the transition state of the gas-phase protolysis WH2Br3 + H2 → WH3Br2 + HBr, doublet path / ωB97X-D3(BJ) / r_W–Br (breaking bond): 2.82 Å / Mayer bond order (MBO) of the W–Br bond being broken: 0.39 / scissile H–H bond length: 1.43 Å / breaking-bond H-H bond order (Mayer): 0.08 / distance between the W and H atoms of the bond being made: 1.73 Å / MBO of the forming W–H bond: 0.80
the gas-phase protolysis WBr3F2 + HF → WBr2F3 + HBr / ωB97X-D3(BJ) / r(W–Br) of the reacting bond in the first reactant: 2.36 Å / MBO of the reacting W–Br bond in reactant 1: 1.25 / atomic charge of W in the first reactant from Hirshfeld population analysis: 0.62 e / H–F bond length (reacting bond, second reactant): 0.93 Å / Mayer bond order of the reacting H-F bond in the second reactant: 0.97
gas-phase TS for protolytic formation of WBr3F2 from WBr4F and HF with release of HBr, doublet PES / ωB97X-D3(BJ) / r_W–Br (breaking bond): 2.72 Å / Mayer bond order (MBO) of the W–Br bond being broken: 0.49 / r_H–F (breaking bond): 1.34 Å / Mayer bond order (MBO) of the H–F bond being broken: 0.26 / distance between the W and F atoms of the bond being made: 2.05 Å / MBO of the forming W–F bond: 0.58